When Cs2Ca2BiSb (P4mm, tetragonal) is calculated with r²SCAN+rVV10, the shear modulus G is 9 GPa and the elastic modulus (E) is 23 GPa.
We ran r²SCAN+rVV10 on Ta2Pt3Se4S4 (Pbam, orthorhombic) and found that its shear modulus G is 21 GPa and its elastic modulus (E) is 52 GPa.
We ran r²SCAN+U on Rb2CoAs2O7 (P-421m, tetragonal) and found that its shear modulus G is 21 GPa and its elastic modulus (E) is 55 GPa.
We ran PBEsol on B20 CoSi (P213) and found that its shear modulus G is 128 GPa and its elastic modulus (E) is 326 GPa.